Computed values

| Compound | Functional | Remark | Result |
|---|---|---|---|
| amorphous Sn37Ga35In28 oxide | r2SCAN+rVV10 | a learned potential made the glass; this method failed its lab check; its conductivities tend to be low | Allen-Feldman thermal conductivity (100 K) 0.438 W/(m K); Allen-Feldman thermal conductivity (150 K) 0.581 W/(m K); Allen-Feldman thermal conductivity (200 K) 0.681 W/(m K); Allen-Feldman thermal conductivity (250 K) 0.751 W/(m K); Allen-Feldman thermal conductivity (400 K) 0.861 W/(m K); Allen-Feldman thermal conductivity (500 K) 0.894 W/(m K) |
| amorphous Hf<sub>10.7</sub>Zr<sub>10</sub>La<sub>7.3</sub>Ti<sub>6.6</sub>O<sub>65.5</sub> | r2SCAN+rVV10 | a learned potential made the glass; this method failed its lab check; its conductivities tend to be low | Allen-Feldman thermal conductivity (600 K) 0.991 W/(m K) |
| amorphous SiN<sub>0.351</sub> (2.586 g/cc) | r2SCAN+rVV10 | a learned potential made the glass; this method failed its lab check; its conductivities tend to be low | Allen-Feldman thermal conductivity (600 K) 0.926 W/(m K) |
| amorphous GeAsTe (atomic ratio Ge:As:Te = 31:32:37) | r2SCAN+rVV10 | a learned potential made the glass; this method failed its lab check; its conductivities tend to be low | Allen-Feldman thermal conductivity (100 K) 0.134 W/(m K); Allen-Feldman thermal conductivity (150 K) 0.141 W/(m K); Allen-Feldman thermal conductivity (200 K) 0.144 W/(m K); Allen-Feldman thermal conductivity (250 K) 0.145 W/(m K); Allen-Feldman thermal conductivity (400 K) 0.147 W/(m K); Allen-Feldman thermal conductivity (500 K) 0.147 W/(m K) |
| amorphous Hf66Al23Mg11 oxide | r2SCAN+rVV10 | a learned potential made the glass; this method failed its lab check; its conductivities tend to be low | Allen-Feldman thermal conductivity (100 K) 0.393 W/(m K); Allen-Feldman thermal conductivity (150 K) 0.563 W/(m K); Allen-Feldman thermal conductivity (200 K) 0.698 W/(m K); Allen-Feldman thermal conductivity (250 K) 0.798 W/(m K); Allen-Feldman thermal conductivity (400 K) 0.964 W/(m K); Allen-Feldman thermal conductivity (500 K) 1.02 W/(m K) |
| amorphous BN:H (57 at.% B, 38 at.% N and 5 at.% H, 3.420 g/cc) | r2SCAN+rVV10 | a learned potential made the glass; the glass is under strong stress; this method failed its lab check; its conductivities tend to be low | Allen-Feldman thermal conductivity (100 K) 0.513 W/(m K); Allen-Feldman thermal conductivity (150 K) 1.03 W/(m K); Allen-Feldman thermal conductivity (200 K) 1.56 W/(m K); Allen-Feldman thermal conductivity (250 K) 2.04 W/(m K); Allen-Feldman thermal conductivity (400 K) 3.07 W/(m K); Allen-Feldman thermal conductivity (500 K) 3.47 W/(m K) |
| amorphous Hf74Mg19Al7 oxide | r2SCAN+rVV10 | a learned potential made the glass; this method failed its lab check; its conductivities tend to be low | Allen-Feldman thermal conductivity (100 K) 0.398 W/(m K); Allen-Feldman thermal conductivity (150 K) 0.564 W/(m K); Allen-Feldman thermal conductivity (200 K) 0.692 W/(m K); Allen-Feldman thermal conductivity (250 K) 0.785 W/(m K); Allen-Feldman thermal conductivity (400 K) 0.936 W/(m K); Allen-Feldman thermal conductivity (500 K) 0.982 W/(m K) |
| amorphous SiCN:H (30 at.% Si, 34 at.% C, 19 at.% N and 17 at.% H, 2.119 g/cc) | r2SCAN+rVV10 | a learned potential made the glass; this method failed its lab check; its conductivities tend to be low | Allen-Feldman thermal conductivity (100 K) 0.351 W/(m K); Allen-Feldman thermal conductivity (150 K) 0.532 W/(m K); Allen-Feldman thermal conductivity (200 K) 0.663 W/(m K); Allen-Feldman thermal conductivity (250 K) 0.756 W/(m K); Allen-Feldman thermal conductivity (400 K) 0.906 W/(m K); Allen-Feldman thermal conductivity (500 K) 0.953 W/(m K) |
| amorphous La<sub>27.7</sub>Hf<sub>10.2</sub>O<sub>62</sub> | r2SCAN+rVV10 | a learned potential made the glass; this method failed its lab check; its conductivities tend to be low | Allen-Feldman thermal conductivity (100 K) 0.421 W/(m K); Allen-Feldman thermal conductivity (150 K) 0.551 W/(m K); Allen-Feldman thermal conductivity (200 K) 0.637 W/(m K); Allen-Feldman thermal conductivity (250 K) 0.693 W/(m K); Allen-Feldman thermal conductivity (400 K) 0.775 W/(m K); Allen-Feldman thermal conductivity (500 K) 0.798 W/(m K) |
| amorphous Sb39S34Se27 | r2SCAN+rVV10 | a learned potential made the glass; this method failed its lab check; its conductivities tend to be low | Allen-Feldman thermal conductivity (100 K) 0.156 W/(m K); Allen-Feldman thermal conductivity (150 K) 0.170 W/(m K); Allen-Feldman thermal conductivity (200 K) 0.176 W/(m K); Allen-Feldman thermal conductivity (250 K) 0.179 W/(m K); Allen-Feldman thermal conductivity (400 K) 0.183 W/(m K); Allen-Feldman thermal conductivity (500 K) 0.184 W/(m K) |
| amorphous As17Ge11Si10Se62 | r2SCAN+rVV10 | a learned potential made the glass; this method failed its lab check; its conductivities tend to be low | Allen-Feldman thermal conductivity (600 K) 0.141 W/(m K) |
| amorphous SiAsSe (atomic ratio Si:As:Se = 20:44:36) | r2SCAN+rVV10 | a learned potential made the glass; this method failed its lab check; its conductivities tend to be low | Allen-Feldman thermal conductivity (600 K) 0.147 W/(m K) |
| amorphous Ga64In36 oxide | r2SCAN+rVV10 | a learned potential made the glass; this method failed its lab check; its conductivities tend to be low | Allen-Feldman thermal conductivity (600 K) 0.921 W/(m K) |
| amorphous Ge50Zn40Al10 oxide | r2SCAN+rVV10 | a learned potential made the glass; this method failed its lab check; its conductivities tend to be low | Allen-Feldman thermal conductivity (600 K) 0.841 W/(m K) |
| amorphous Ti<sub>24.1</sub>Al<sub>6.8</sub>Nb<sub>3.1</sub>O<sub>66</sub> | r2SCAN+rVV10 | a learned potential made the glass; this method failed its lab check; its conductivities tend to be low | Allen-Feldman thermal conductivity (600 K) 1.47 W/(m K) |
| amorphous Ge5Te80Se15 | r2SCAN+rVV10 | a learned potential made the glass; this method failed its lab check; its conductivities tend to be low | Allen-Feldman thermal conductivity (100 K) 0.130 W/(m K); Allen-Feldman thermal conductivity (150 K) 0.134 W/(m K); Allen-Feldman thermal conductivity (200 K) 0.135 W/(m K); Allen-Feldman thermal conductivity (250 K) 0.136 W/(m K); Allen-Feldman thermal conductivity (400 K) 0.137 W/(m K); Allen-Feldman thermal conductivity (500 K) 0.137 W/(m K) |